First-principles data

## TiCu3Al [Cmcm, orthorhombic]
MACE-MPA-0 (machine-learned potential) results
formation energy: -0.23 eV/atom

## Ti2FeIr2PdZn2 [P-4m2, tetragonal]
DFT (r2SCAN) results
elastic tensor component C33: 273.3 GPa
elastic tensor component C44: 121.6 GPa
Poisson's ratio from the Hill-averaged bulk and shear moduli: 0.315
longitudinal wave velocity of the polycrystalline aggregate: 5.360 km s⁻¹
S-wave velocity of the polycrystalline material: 2.785 km s⁻¹
θ_D^el: 387.8 K